First-principles data

C17H22B10 [P-1], at 6 GPa | rVV10 (remark: doubtful: the cell isn't fully relaxed) | hole mass (harmonic mean over directions): 2.313 m_e
C7Si4Ti3 [R3m], +1.6% biaxial strain in the (0001) plane | r²SCAN | hole mass (harmonic mean over directions): 0.739 m_e | energy relative to the unstrained cell: 7.785 meV/atom | mean in-plane stress, positive in tension: 6.718 GPa
cadmium selenide [R3m] | N12 | hole mass (harmonic mean over directions): 0.169 m_e [observed: CdSe (P63mc): hole mass 0.6 m_e (density-of-states)]
germanium diselenide [I-42d], at 6 GPa | mBJ | hole mass (harmonic mean over directions): 0.400 m_e
monoclinic AlNbO4 [C2/m], +0.75% uniaxial strain along [010] | r2SCAN+D3(BJ) (remark: doubtful) | hole mass (harmonic mean over directions): 2.962 m_e
HfZr2S3Se3 [R3], -0.5% uniaxial strain along [11-20] | r2SCAN+D3(BJ) | hole mass (harmonic mean over directions): 0.339 m_e | energy relative to the unstrained cell: 0.258 meV/atom | uniaxial stress, positive in tension: -0.627 GPa
HfK2O6Po [Fm-3m] | SCAN+rVV10 (remark: doubtful) | hole mass (harmonic mean over directions): 1.417 m_e
O6Pb2SnZr [Pm] | GGA-PBEsol | hole mass (harmonic mean over directions): 0.897 m_e